| Compound | Space group | Case | Method | Remark | Result |
|---|---|---|---|---|---|
| CaLi₂(100) slab | I4/mmm | film thickness 13.3 Å | PW91 | - | density of electronic states g(E) within roughly 0.2 eV on either side of the Fermi level 0.767 states/eV per atom |
| CrSBr | Pmmn | nanosheet, 1L | MS2 | - | magnetization M 1.00 μB/atom |
| Ru₅Rh(100) slab | C2/m | film thickness 13.1 Å | PBEsol | - | density of electronic states g(E) within roughly 0.2 eV on either side of the Fermi level 1.234 states/eV per atom |
| PtNiCu₂ | Cm | - | PBEsol | doubtful | spin polarization P close to the Fermi level -20.95 % |